Simulation summary

Within PBEsol on HSE06 geometries, a defect pair of a Sn dopant on a Ga site and a Mg dopant on a Ga site in monoclinic gallium oxide (charge +1, spin 1/2, on the Ga site with 6 O at a mean 2.00 Å and the Ga site with 6 O at a mean 2.00 Å, about C1 symmetry, nucleus: Ga with 4 O at 1.81 to 1.92 Å, 1.92 Å from the atom with the most spin) is found to have a C<sub>Q</sub>(⁶⁹Ga) of 25.5 MHz and a N↑ − N↓ in the atom's Voronoi cell of -0.003 electrons.
A C atom (bonded to 3 H and C) of intact adsorbed EtSH on clean Ta(110) (surface concentration Γ = 0.81 nm⁻²) was studied in r²SCAN ΔSCF on r²SCAN+rVV10 geometries (remark: not checked against measurements; at best metastable, as a reacted form is lower), where its initial-state part of the C 1s shift (relative to C bonded to 3 H and C in gaseous EtSH, after adding the adsorbate-free surface's work function) equals 1.13 eV.
the third transition state in the aqueous cleavage of the Hf-N bond of HfF3-NH2 (a cluster model of the oxidised surface of a nitride of Hf) by H2O2 (keeping its O-O bond) (3 further explicit waters, etchant at 1 mol/L, a path on which the metal first binds the new group; at this point: Hf-N breaks and H transfer) was studied in ωB97M-V/SMD//B3LYP-D4, where its Hf-N Wiberg bond order (bond to the leaving group) equals 0.15, its net atomic charge of the hafnium centre from intrinsic atomic orbitals equals 1.79 e and its q<sub>IAO</sub>(leaving N) equals -0.83 e.
Within r²SCAN with HSE06 band edges, a C dopant on a Zn site in ordered Mg<sub>0.25</sub>Zn<sub>0.75</sub>Se [P-43m] (ordered alloy) is found to have a ZPL position for hole capture by a center of charge 0 of 1.38 eV, a lattice relaxation energy for hole capture by the 0 charge state of 0.56 eV, a ⟨ħω⟩ (h⁺ capture, initial q = 0) of 19 meV, a lower bound on the Huang–Rhys factor S for hole capture in charge state 0 of 30.1, a classical hole capture barrier (q = 0) of 0.29 eV and a photoluminescence linewidth at 300 K for recombination of a valence-band hole with the defect in charge state 0 of 0.41 eV.